Simulation summary

[r²SCAN] excess Cu atom in non-crystalline Si2N2O, EF at midgap (remark: not checked against measurements; a learned potential made the glass; the guest binds to a flaw of the glass in some cells): q of the most stable charge state = 1 e
[LAK + Boltzmann transport with a constant mean free path] Sn3ZnZr5 in P6_3/mcm, DFT-r2SCAN optimised crystal structure (remark: not checked against measurements): transverse orbital magnetoresistance Δρ/ρ at Bλ = 100 T nm (averaged over three axes) = 3.2 %, transverse orbital magnetoresistance Δρ/ρ at Bλ = 1000 T nm (averaged over three axes) = 73 %, longitudinal orbital MR ratio [ρ(B) − ρ(0)]/ρ(0) at Bℓ = 100 T nm, three-axis mean = 1.8 %, longitudinal orbital MR ratio [ρ(B) − ρ(0)]/ρ(0) at Bℓ = 1000 T nm, three-axis mean = 31 %
[r²SCAN] BN (boron nitride) in P6_3mc, extrinsic SF on (0001): expansion normal to the fault plane = -0.056 Å, electron potential energy discontinuity at the fault, positive if higher on the cation-face side = -0.120 eV
[transition-state theory on r²SCAN+rVV10] Si(100)-2×1:H, with a single H on every dimer atom, reaction Si-H* + HfCp2Me2 → Si-Hf(C5H5)2Me* + CH4 (HfCp2Me2 = bis(cyclopentadienyl)dimethylhafnium), 1.18 nm² surface unit cell, gas-phase pressure of 10 Pa (remark: this method missed its lab check on sticking probabilities): log10 of the site-normalized net reaction rate in s⁻¹ at 150 °C, with competing channels neglected = -8.5, log10 of the site-normalized net reaction rate in s⁻¹ at 250 °C, with competing channels neglected = -7.3, log10 of the site-normalized net reaction rate in s⁻¹ at 350 °C, with competing channels neglected = -6.5, log10 of the site-normalized net reaction rate in s⁻¹ at 450 °C, with competing channels neglected = -5.9
[r²SCAN] La4As3 in I-43d, DFT-r2SCAN optimised crystal structure (remark: without dispersion, so weakly bound layers or chains may lie too far apart): Fermi velocity averaged over the Fermi surface = 2.25 ×10⁵ m/s
[ωB97M-V/SMD//B3LYP-D4] first transition state in the aqueous cleavage of the Si-P bond of SiH2(OH)-PH2 (a cluster model of phosphorus-doped silicon) by F⁻, 3 further explicit waters, etchant at 1 mol/L, associative path; at this point: Si-F forms: WBI of the Si–P bond to the leaving group = 0.93, intrinsic atomic orbital partial charge on the central silicon atom = 1.03 e, IAO partial charge of the leaving phosphorus atom = -0.20 e, Wiberg bond index of the forming Si–F bond = 0.18
[HSE06 on r²SCAN geometries] amorphous In-Ga-Zn oxide (In:Ga:Zn = 2:1:2), Zn atom (bonded to 4 O; to 5 O without the defect; 2.02 Å from the defect) at an O vacancy (charge +2; the missing O was bonded to 1 Ga and 3 Zn; nearest metals Ga at 1.8 Å, Zn at 2.0 Å, Zn at 2.2 Å, Zn at 2.7 Å and In at 3.6 Å) (remark: such values missed their lab check; a learned potential made the glass): electric quadrupole interaction constant C_Q(⁶⁷Zn) = 12.3 MHz
[HISS] an O vacancy near the interface of amorphous Al2O3 on β-Ga2O3(-201), 6.0 Å into the β-Ga2O3 from interface 1, total charge 0, reaction: the O vacancy + H2 → 2 H on its cations (remark: one path at one site in one model; the H2 is bound to the site; the start is hardly a minimum; not checked against measurements): activation barrier in the forward direction = 0.02 eV, energy change of the reaction (products minus reactants) = -2.11 eV
[GGA-PBEsol] polar Pca2₁ phase of Hf0.5Zr0.5O2 with 3.12 cat.% Sr and compensating vacancies on 1.56% of O sites, (001) epitaxial film, +2% biaxial strain, alloy modeled by one Zr16Hf15SrO63 SQS (remark: not checked against measurements): mean static dielectric constant at fixed strain = 27.2, κ along the surface normal of the film (static, fixed strain) = 27.9, average ion-clamped dielectric constant ε∞ = 5.26, static relative permittivity εr along the long axis a at constant strain = 23.1, clamped static relative permittivity along b = 30.7, clamped static relative permittivity along the polar axis c = 27.9
[LAK on r²SCAN geometries] amorphous-phase In2O3, H atom (of a hydroxyl; nearest O at 0.983 and 1.99 Å; its O has In at 2.10 Å (which has 4 O), In at 2.13 Å (5 O)) at interstitial H (charge +1; as a hydroxyl; nearest metals In at 2.7 Å, In at 2.8 Å, In at 3.1 Å, In at 3.2 Å and In at 3.2 Å) (remark: such values missed their lab check, which had only other elements; a learned potential made the glass; includes a lasting rearrangement of the glass): ²H quadrupole coupling constant C_Q = 0.240 MHz, EFG asymmetry parameter η = 0.08
[transition-state theory on PBEsol with r²SCAN+rVV10's prefactor] isolated Ti adatom on Ta(110) (remark: the same calculation in r2SCAN+rVV10 missed its lab check on barriers; functionals disagree on its spin): k_hop per path along the easiest direction (T = 25 °C) = 2.2e+07 s⁻¹, k_hop per path along the easiest direction (T = 100 °C) = 2.2e+08 s⁻¹, k_hop per path along the easiest direction (T = 250 °C) = 3e+09 s⁻¹, k_hop per path along the easiest direction (T = 400 °C) = 1.3e+10 s⁻¹
[HSE06 on r²SCAN geometries] amorphous multicomponent oxide with In, Ga and Zn cations in a mole ratio of 3:1:1, O atom (bonded to 2 In, 1 Ga and 1 Zn at 1.87 to 2.35 Å), pristine structure from quench run 2 (remark: such values missed their lab check; a learned potential made the glass): ¹⁷O quadrupole coupling constant (C_Q) = 2.93 MHz